Simulation summary

Calculations on intermetallic SrAg2Zn2 (I4/mmm) with HSE06 yield a density of states within about 0.2 eV of the Fermi level of 0.421 states/eV per atom.
With r²SCAN, we obtain for indium gallium antimonide (InGa2Sb3) (I-4m2) (remark: without LO-TO splitting) a top optical phonon of 213 cm-1.
With HSE06, we obtain for rubidium lanthanum thallium iodide (RbLaTl2I6) (R3) a calculated band gap of 3.95 eV.
Calculations on WTaGeSi3 (P4mm) ((100) plane strained biaxially by +1.6%) with HSE06 yield a density of states within about 0.2 eV of the Fermi level of 0.200 states/eV per atom, an energy relative to the unstrained cell of 8.556 meV/atom and a mean in-plane stress, positive in tension of 5.705 GPa.
Calculations on intermetallic LiZn2GaMg (I-4m2) with r²SCAN yield a lowest optical phonon at the zone centre (negative if imaginary) of 74.65 cm⁻¹.
Calculations on chromium nickel platinum nitride (CrNi2PtN) (P4/mmm) with HSE06 yield a calculated band gap of 0.00 eV.
With LDA, we obtain for gallium aluminum nitride (GaAl2N3) (P-3m1) (under 6 GPa pressure) a volume of 8.3 Å³/atom.
With PET-OMAD-S (machine-learned potential), we obtain for MgCd2PbSSe3 (Pm) a lowest optical phonon at the zone centre (negative if imaginary) of 27.71 cm⁻¹.